DFT results

AsCl3 (P21/c), at 8 GPa by rev-vdW-DF2 => electron effective mass m* 1.21 mₑ
CdS (R3m, rhombohedral) by r2SCAN+SOC => electron effective mass m* 0.16 mₑ [lab value: CdS (wurtzite, zincblende): electron mass = 0.21 m_e (300 K)]
rhombohedral NbKO₃ (R3m, rhombohedral), (112̄0) plane strained biaxially by -4.5% by PBEsol => electron effective mass m* 0.43 mₑ
Al2TeS4 (C2/m), +3% shear strain between [010] and [100] by HSE06+D3 => electron effective mass m* 0.42 mₑ
In₃BP₄ (Amm2, orthorhombic) by HSEsol => electron effective mass m* 0.13 mₑ
As₄Se₂S₃ (C2/c, monoclinic), -3.6% axial strain in the [100] direction by rev-vdW-DF2 => electron effective mass m* 0.55 mₑ
TlBiF₆ (Fm3̄m, cubic) by GLLB-SC (remark: doubtful: the differences between the cells may be largely numerical noise or rounding) => electron effective mass m* 0.50 mₑ
α-CF4 (C2/c), at 2 GPa by HSE06+D3 => electron effective mass m* 0.64 mₑ
Na2LiTiCl6 (P-3m1) by r²SCAN (remark: doubtful) => electron effective mass m* 4.26 mₑ
C₇H₈N₄Se (P2₁, monoclinic) by rVV10 => electron effective mass m* 5.60 mₑ
C₂H₅O₃Re (P2₁/c, monoclinic), 3 GPa by SG4 (remark: doubtful) => electron effective mass m* 4.57 mₑ
RhPbNaH₆ (F4̄3m, cubic) by WC => electron effective mass m* 0.45 mₑ
TlScTe₂O₈ (P3̄m1, trigonal) by r²SCAN (remark: doubtful) => electron effective mass m* 0.97 mₑ
C₂N₂Te₃ (Pnma, orthorhombic), (100)-plane biaxial strain: +3.6%, cell clamped out of plane by rVV10 => electron effective mass m* 0.67 mₑ
Cd2Zn4S2TeSe3 (Cm), +2% uniaxial strain along [001] by PBEsol => electron effective mass m* 0.09 mₑ
Zn₅MgS₄Se₂ (P3m1, trigonal) by AK13 => electron effective mass m* 0.30 mₑ
Al₂LuLaO₆ (P4/mmm, tetragonal), 3 GPa by TPSS => electron effective mass m* 0.48 mₑ
Yb₂O₂S (P3̄m1, trigonal), 3 GPa by r²SCAN => electron effective mass m* 0.65 mₑ
YLiCs₂I₆ (Fm3̄m, cubic), +2% strain along the [110] axis, no transverse cell relaxation by PBEsol => electron effective mass m* 0.87 mₑ
MoMgN₂ (P6₃/mmc, hexagonal) by r²SCAN => electron effective mass m* 0.59 mₑ
Al₅Sb₃Se₃ (Pmm2, orthorhombic), +1.6% axial strain in the [010] direction by r2SCAN+D4 => electron effective mass m* 0.25 mₑ
Al₄CO₄ (Cmc2₁, orthorhombic), +0.5% axial strain in the [001] direction by PBEsol => electron effective mass m* 0.38 mₑ
Hg₂CdMgSe₄ (I4̄2m, tetragonal) by PBEsol (remark: doubtful: the gap is so narrow that the bands may be inverted) => electron effective mass m* 0.03 mₑ
As₂SO₂ (C2, monoclinic), (001) plane strained biaxially by +4.5% by GLLB-SC => electron effective mass m* 1.00 mₑ
GaAlZn₄O₇ (P6₃/mmc, hexagonal) by r²SCAN => electron effective mass m* 0.25 mₑ
CF₂OS (P2₁/c, monoclinic), (010) plane strained biaxially by -0.75% by rVV10 => electron effective mass m* 3.36 mₑ
Zn₄S₂SeTe (Pm, monoclinic), (001)-plane biaxial strain: -2.4%, cell clamped out of plane by r²SCAN => electron effective mass m* 0.20 mₑ
PbSrSTe (R3m) by HSE06 => electron effective mass m* 0.23 mₑ
NaSrGeNbO₆ (F4̄3m, cubic) by r²SCAN => electron effective mass m* 1.17 mₑ
Ga₂TeSe₄ (I4/m, tetragonal), +2% strain along the [001] axis, no transverse cell relaxation by HSE06 => electron effective mass m* 0.25 mₑ
C₃H₉ClSn (P2₁/m, monoclinic), 1 GPa by TM => electron effective mass m* 0.58 mₑ
orthorhombic TiBaO₃, sheared by +3.6% between the [001] and [010] axes by HSE06 => electron effective mass m* 0.77 mₑ [lab value: unstrained TiBaO3 (P4mm): electron mass = 6.5 m_e]